{"formula": "zincite (zinc(II) oxide)", "case": "Al-on-Zn substitution adjacent to the Zn vacancy, charge 0, spin 1/2, about C1 symmetry, nucleus: Zn with 4 O at 1.97 to 1.98 Å, 4.81 Å from the atom with the most spin", "xc": "HSE06", "remark": "the isotropic part lacks core polarization", "smallest-magnitude principal value of the ⁶⁷Zn hyperfine tensor [MHz]": -0.98, "middle ⁶⁷Zn A-tensor principal value (ordered by magnitude) [MHz]": -1.89, "principal component of A(⁶⁷Zn) with the largest absolute value [MHz]": -2.06}